Computed values

BN, recoiling B atom, hexagonal BN structure, bonded to 3 N, 192-atom cell at 0 K, at r2SCAN+rVV10's lattice, kicked along [-0.54 -0.46 1 0.4], 43° from pointing at a bonded neighbour, on a line that passes 0.8 Å from the B atom 5.0 Å ahead, one trajectory after a recoil of 32.6 eV | r2SCAN molecular dynamics | distance of the struck atom from its site (at 23.41 fs) 3.54 Å | distance of the struck atom from its site (at 34.01 fs) 3.78 Å | distance of the struck atom from its site (at 50.78 fs) 4.16 Å | distance of the struck atom from its site (at 75.96 fs) 4.57 Å | distance of the struck atom from its site (at 113.91 fs) 4.57 Å | distance of the struck atom from its site (at 172 fs) 4.44 Å
hafnium dioxide, Hf primary knock-on atom (PKA), monoclinic P2_1/c baddeleyite structure with a < b < c and β = 99°, CN = 7 (O), 192-atom cell, 0 K, knock-on direction [0.39 -0.19 -1], 57° off aiming at a bonded neighbour, line of flight 1.2 Å from the O atom 3.5 Å in front, one MD trajectory after a 42.8 eV recoil | r2SCAN molecular dynamics (remark: may be off, as a trajectory didn't conserve energy well) | distance of the struck atom from its site (at 9.58 fs) 0.64 Å | distance of the struck atom from its site (at 12.94 fs) 0.86 Å | distance of the struck atom from its site (at 18.12 fs) 1.19 Å | distance of the struck atom from its site (at 27.06 fs) 1.74 Å | distance of the struck atom from its site (at 41.68 fs) 2.52 Å | distance of the struck atom from its site (at 60.88 fs) 3.18 Å